Within LAK on r2SCAN geometries, an O atom (bonded to 1 In and 2 Ga; 3.02 Å from the defect) at an O vacancy (charge +2; the missing O was bonded to 2 In and 1 Ga; nearest metals In at 2.3 Å, In at 2.5 Å, Ga at 3.0 Å, In at 3.2 Å and Ga at 3.4 Å) in InGaZnO4 with an amorphous structure (remark: such values missed their lab check; a learned potential made the glass) is found to have an electric quadrupole coupling constant C_Q of the O-17 nucleus of 5.07 MHz.
the aqueous half-reaction [CrO3(OH)]⁻ + 2 H2O + 3 H⁺ + 3 e⁻ ⇌ [Cr(OH)4(H2O)2]⁻ was studied in ωB97M-V/SMD//B3LYP-D4 with 12 explicit outer waters (remark: the method's mean absolute error on like measurements is 0.19 V), where its E° vs SHE equals 1.38 V.
Within DFT-LDA, polar orthorhombic Hf0.5Zr0.5O2 (space group Pca2₁) (stress-free, one quasi-random Hf16Zr16O64 cell, uniform polarization reversal with the polar and spacer layers swapping roles) (remark: the same calculation in r2SCAN+rVV10 missed its lab check; another path to the same state is lower; real films switch at far lower fields) is found to have a forward intrinsic coercive field (maximum-slope estimate from the switching path) of 21.7 MV/cm and an Ec,int from the path's maximum slope, backward direction of 21.8 MV/cm.
Within r²SCAN, monoclinic HfO2, space group P21/c, doped with aluminum (6.25% of cation sites) and containing 1.56% compensating oxygen vacancies (clamped to the polar phase's (001) plane at -1% biaxial strain, in its own lowest orientation, one quasi-random Hf30Al2O63 cell) (remark: not checked against measurements) is found to have a calculated bandgap energy (counting any defect levels) of 4.6 eV.